Sc₄GaAlN₆ (space group Amm2, orthorhombic) by r²SCAN+rVV10 (remark: doubtful: it includes the strain energy of another functional's geometry) => heat of formation -1.73 eV/atom
TaV₂C₂ (space group R3̄m, rhombohedral) by HSE06 hybrid DFT => heat of formation -0.66 eV/atom
AuCd₂GaTe₄ (space group I4̄2m, tetragonal) by HSE06 hybrid DFT => heat of formation -0.45 eV/atom
Cu₂PtNi (space group Pmmm, orthorhombic) by DFT-LDA (remark: doubtful: it includes the strain energy of another functional's geometry) => heat of formation -0.01 eV/atom
CaMgSe₂ (space group R3̄m, rhombohedral) by PET-MAD-S 1.6 (machine-learned potential) => heat of formation -1.89 eV/atom
cubic MgZrF₆ by r2SCAN meta-GGA => heat of formation -4.00 eV/atom
Ag₄TiS₄ (space group I4̄2m, tetragonal) by DFT (PBEsol) => heat of formation -0.48 eV/atom
Hf₂TiS₄Se₂ (space group P3m1, trigonal) by rVV10 => heat of formation -1.47 eV/atom
KNa2AuS2 (space group Pnnm) by HSE06 hybrid DFT => heat of formation -0.98 eV/atom
LaGa₃ (space group Pmmn, orthorhombic) by r²SCAN+SOC => heat of formation -0.59 eV/atom
Sc₂GaSi₂ (space group P4/mbm, tetragonal) by PET-OMat-S (machine-learned potential) => heat of formation -0.65 eV/atom
V₂PdAgS₄ (space group P3̄m1, trigonal) by PET-MAD-S 1.6 (machine-learned potential) => heat of formation -0.84 eV/atom